First-principles data

1. As2O3 (C2), sheet, 1 layer: HSE12s conduction band minimum below the vacuum level 1.4 eV
2. TaMn2Si (Fm-3m, #225): SevenNet-0 (machine-learned potential) minimum optical phonon frequency ω_min at the Γ point (imaginary modes negative) 187.2 cm⁻¹
3. ZrW4Mo5 (P4/mmm), (110) surface, 6.7 Å film: EAM (force field) E_surf 2.4 J m⁻²
4. Ca2Ni4Al3Ga (C222, #21): MACE-MPA-0 (machine-learned potential) formation enthalpy -0.4 eV atom⁻¹